{"compound": "SnHgSeTe", "space_group": "P63mc", "system": "at 1.5 GPa", "method": "rev-vdW-DF2", "mean atomic volume [A^3/atom]": 31.6}
{"compound": "Ga7Ti", "space_group": "Fm-3m", "method": "r2SCAN+D3(BJ)-ATM", "E_f [eV atom⁻¹]": -0.05}
{"compound": "Os3Mo", "space_group": "Pmmn", "method": "DFT (PBEsol)", "Debye temperature from elastic constants [K]": 472.6}
{"compound": "MoMn2N", "space_group": "R3m", "system": "-1% biaxial strain in the (11-20) plane", "method": "HSE06 hybrid DFT", "calculated bandgap [eV]": 0.00}